We ran r2SCAN meta-GGA on the As_O defect in monoclinic zirconium oxide (P21/c) (3-coordinate O site, mean O–Zr bond length 2.09 Å, spin-only moments 1 μB (charge +6) and 0 μB (charge +5), charge +5 in a higher-lying local minimum) (remark: it has rearranged away from the named sites; one charge is never the lowest (negative U); an unsure charge correction; such energies were too low in their lab check) and found that its vertical emission energy if radiative (electron capture at charge +6) is 2.36 eV. We ran HISS on a nearest-neighbor Vac_N–Be_Al pair in 2H-aluminium nitride (total magnetic moment 0 μB for q = 0 and 1 μB for q = -1) (remark: such values missed their lab check) and found that its vertical emission energy if radiative (electron capture at charge 0) is 0.05 eV, its vertical photoionization energy (electron release from charge -1) is 1.83 eV, its vertical emission energy if radiative (hole capture at charge -1) is 4.79 eV and its vertical photoionization energy (hole release from charge 0) is 6.57 eV. We ran HISS on a nearest-neighbor Vac_Ga–Si_Ga pair in indium gallium zinc oxide (InGaZnO4) (P2/m) (no cation disorder, net spin moment per supercell 1 μB in charge state +1 and 0 μB in charge state 0) (remark: one charge is never the lowest (negative U); such values missed their lab check) and found that its vertical emission energy if radiative (electron capture at charge +1) is 0.19 eV, its vertical photoionization energy (electron release from charge 0) is 3.46 eV, its vertical emission energy if radiative (hole capture at charge 0) is 0.58 eV and its vertical photoionization energy (hole release from charge +1) is 3.86 eV. We ran HISS on a nearest-neighbor Vac_Ga–Ca_Ga pair in monoclinic gallia (occupying the Ga(4 O, mean 1.84 Å) and Ga(6 O, mean 2.00 Å) sites, net magnetization 2 μB in charge state +2 and 1 μB in charge state +1, metastable configuration in charge states +2 and +1) (remark: one charge is never the lowest (negative U); the same atoms are lower as another defect; may be a broken-symmetry spin state; such values missed their lab check) and found that its vertical emission energy if radiative (electron capture at charge +2) is 3.33 eV. When a nearest-neighbor Ta_Hf–N_O pair in monoclinic hafnium dioxide (3-coordinate O site, mean O–Hf bond length 2.08 Å, spin-only moments 1 μB (charge +3) and 0 μB (charge +2), charge +3 in a higher-lying local minimum) is calculated with DD-r2SCAN (remark: one charge is never the lowest (negative U); the pair isn't bound at some charges; the host also self-traps holes; such values missed their lab check), the vertical emission energy if radiative (hole capture at charge +2) is 0.42 eV and the vertical photoionization energy (hole release from charge +3) is 3.17 eV. When Mg on Al's site in alpha-Al2O3 (R-3c) (net spin 1 μB at charge 0 and 0 μB at charge -1) is calculated with r2SCAN meta-GGA (remark: depends on the cell's size; such energies were too low in their lab check), the vertical emission energy if radiative (electron capture at charge 0) is 6.50 eV and the vertical photoionization energy (hole release from charge 0) is 0.65 eV. When the Cl_S defect in 2H-tungsten disulphide (total magnetic moment 0 μB for q = +1 and 1 μB for q = 0) is calculated with HISS (remark: such values missed their lab check), the vertical emission energy if radiative (electron capture at charge +1) is 0.35 eV, the vertical photoionization energy (electron release from charge 0) is 1.05 eV, the vertical emission energy if radiative (hole capture at charge 0) is 0.60 eV and the vertical photoionization energy (hole release from charge +1) is 1.30 eV. We ran HISS on the Vac_Al defect in rhombohedral perovskite lanthanum aluminum oxide (μ_tot(q = +1) = 2 μB, μ_tot(q = 0) = 1 μB, q = 0 in a metastable atomic configuration) (remark: the same atoms are lower as another defect; such values missed their lab check) and found that its vertical emission energy if radiative (electron capture at charge +1) is 3.31 eV and its vertical photoionization energy (hole release from charge +1) is 2.85 eV. We ran r2SCAN meta-GGA on the Ta_Ga defect in zinc-blende gallium(III) phosphide (total magnetic moment 0 μB for q = +2 and 1 μB for q = +1) (remark: such energies were too low in their lab check) and found that its vertical emission energy if radiative (electron capture at charge +2) is 1.59 eV, its vertical photoionization energy (electron release from charge +1) is 1.82 eV and its vertical photoionization energy (hole release from charge +2) is 0.26 eV. When the Si_Y defect in C-type yttrium(III) oxide (6-coordinate Y site, mean Y–O bond length 2.28 Å, spin-only moments 0 μB (charge -1) and 1 μB (charge -2), charge -1 in a higher-lying local minimum) is calculated with DD-r2SCAN (remark: it has rearranged away from the named sites; such values missed their lab check), the vertical emission energy if radiative (electron capture at charge -1) is 0.21 eV and the vertical photoionization energy (electron release from charge -2) is 2.41 eV. When the Cr_Zn defect in zinc-blende ZnS (F-43m) (total magnetic moment 4 μB for q = 0 and 5 μB for q = -1) is calculated with DD-r2SCAN (remark: such values missed their lab check), the vertical emission energy if radiative (electron capture at charge 0) is 0.73 eV, the vertical photoionization energy (electron release from charge -1) is 1.29 eV, the vertical emission energy if radiative (hole capture at charge -1) is 2.65 eV and the vertical photoionization energy (hole release from charge 0) is 3.21 eV. When Sc on Hf's site in HfSiO4 (I41/amd) (net spin 2 μB at charge +1 and 1 μB at charge 0) is calculated with HSE06 hybrid DFT (remark: the same atoms are lower as another defect; such energies were too low in their lab check), the vertical emission energy if radiative (electron capture at charge +1) is 5.90 eV and the vertical photoionization energy (hole release from charge +1) is 1.34 eV. We ran r2SCAN meta-GGA on a nearest-neighbor Ge_Si–C_Si pair in α-quartz silicon dioxide (total magnetic moment 1 μB for q = +1 and 0 μB for q = 0) (remark: such energies were too low in their lab check) and found that its vertical emission energy if radiative (electron capture at charge +1) is 3.86 eV and its vertical photoionization energy (hole release from charge +1) is 2.75 eV. We ran HISS on the Sb_Hf defect in ordered Hf0.5Zr0.5O2 (Pc) (total magnetic moment 0 μB for q = +1 and 1 μB for q = 0) (remark: one charge is never the lowest (negative U); the host also self-traps holes; such values missed their lab check) and found that its vertical emission energy if radiative (hole capture at charge 0) is 2.62 eV and its vertical photoionization energy (hole release from charge +1) is 6.13 eV. We ran HISS on the Cu_Ti defect in tetragonal strontium titanium oxide (I4/mcm) (total magnetic moment 0 μB for q = +1 and 1 μB for q = 0) (remark: a lower electronic state was found; depends on the cell's size; may include a distortion of the host itself; such values missed their lab check) and found that its vertical emission energy if radiative (electron capture at charge +1) is 1.68 eV and its vertical photoionization energy (hole release from charge +1) is 2.37 eV. We ran HISS on the Hf_Ge defect in alpha-quartz germanium oxide (total magnetic moment 1 μB for q = +1 and 0 μB for q = 0) (remark: such values missed their lab check) and found that its vertical emission energy if radiative (electron capture at charge +1) is 4.49 eV and its vertical photoionization energy (hole release from charge +1) is 2.42 eV. When Cl on C's site next to interstitial H in 4H-SiC (P63mc) (on the hexagonal site of C, net spin 1 μB at charge +1 and 0 μB at charge 0, in a metastable form at charge +1) is calculated with DD-r2SCAN (remark: such values missed their lab check), the vertical emission energy if radiative (electron capture at charge +1) is 0.41 eV, the vertical photoionization energy (electron release from charge 0) is 1.30 eV, the vertical emission energy if radiative (hole capture at charge 0) is 2.20 eV and the vertical photoionization energy (hole release from charge +1) is 3.09 eV. We ran HSE06 hybrid DFT on a nearest-neighbor B_Ga–As_N pair in wurtzite gallium(III) nitride (P63mc) (total magnetic moment 0 μB for q = +2 and 1 μB for q = +1) (remark: such energies were too low in their lab check) and found that its vertical emission energy if radiative (electron capture at charge +2) is 0.75 eV and its vertical photoionization energy (hole release from charge +2) is 2.47 eV. We ran HISS on a nearest-neighbor Se_Si–Ge_Si pair in diamond cubic elemental silicon (Fd-3m) (total magnetic moment 1 μB for q = +1 and 0 μB for q = 0) (remark: such values missed their lab check) and found that its vertical emission energy if radiative (electron capture at charge +1) is 0.20 eV, its vertical photoionization energy (electron release from charge 0) is 0.24 eV, its vertical emission energy if radiative (hole capture at charge 0) is 1.18 eV and its vertical photoionization energy (hole release from charge +1) is 1.22 eV. We ran HISS on the Hg_Ti defect in rutile titania (total magnetic moment 1 μB for q = +1 and 0 μB for q = 0) (remark: one charge is never the lowest (negative U); depends on the cell's size; such values missed their lab check) and found that its vertical emission energy if radiative (electron capture at charge +1) is 1.79 eV and its vertical photoionization energy (electron release from charge 0) is 3.86 eV. When Be on C's site next to a vacancy of C in C (Fd-3m) (net spin 1 μB at charge -1 and 2 μB at charge -2) is calculated with DD-r2SCAN (remark: such values missed their lab check), the vertical emission energy if radiative (electron capture at charge -1) is 2.70 eV, the vertical photoionization energy (electron release from charge -2) is 2.99 eV, the vertical emission energy if radiative (hole capture at charge -2) is 2.60 eV and the vertical photoionization energy (hole release from charge -1) is 2.88 eV.